DFT results

interstitial O at the Σ7 (321)[-111] symmetric tilt grain boundary in bcc W, 0.38 nm² of boundary per O atom, tensile test along the boundary normal at T = 0 K, in-plane lattice constants held fixed, 60-site bicrystal, shortest in-plane dimension 5.5 Å, boundary separation 13 Å / RPBE (remark: not checked against measurements) / change in ideal tensile strength relative to the clean grain boundary -15.4 %